Simulation summary

We ran PET-MAD-S 1.6 (machine-learned potential) on InGa3PSb2As (Pmm2) and found that its E_f is -0.29 eV per atom. We ran PBEsol on Ca2TeCl2 (P-3m1) and found that its E_f is -2.11 eV per atom. When Sr2N2Cl (C2/c) is calculated with r²SCAN-L (remark: doubtful: it includes the strain energy of another functional's geometry), the E_f is -1.33 eV per atom. When Ti4CN3 (Pmmm) is calculated with LDA, the E_f is -1.86 eV per atom. We ran LAK on Pb2Sn2HgS5 (Cm) (remark: doubtful: it includes the strain energy of another functional's geometry) and found that its E_f is -0.48 eV per atom. We ran MACE-MPA-0+D3(BJ) (machine-learned potential) on SrCaBi4O8 (Cm) and found that its E_f is -1.93 eV per atom. We ran PET-OMAD-S (machine-learned potential) on CdWN2 (P6_3/mmc) and found that its E_f is -0.23 eV per atom. We ran WC on zinc metatitanate (Cmc2_1) (remark: doubtful: it includes the strain energy of another functional's geometry) and found that its E_f is -2.39 eV per atom. As measured, ZnTiO3 (R-3) has a formation enthalpy of -309.1 kcal/mol, or -2.681 eV/atom (298 K). When NbWSe2Te2 (P3m1) is calculated with MS-PBEl (remark: doubtful: it includes the strain energy of another functional's geometry), the E_f is -0.43 eV per atom. We ran PBEsol on Rh3Al5 (P4mm) and found that its E_f is -0.51 eV per atom. We ran r²SCAN+SOC on Ga3AlN3As (P3m1) and found that its E_f is -0.49 eV per atom. We ran optB86b-vdW on TiPt4Al (Cmmm) (remark: doubtful: it includes the strain energy of another functional's geometry) and found that its E_f is -0.81 eV per atom.